Computed values

## La2CuO4 (space group Cmce), Nb substituting for Cu, 1 in 4
GGA-PBEsol results
D(E) averaged from about 0.4 eV below to about 0.4 eV above EF: 0.023 states/eV per atom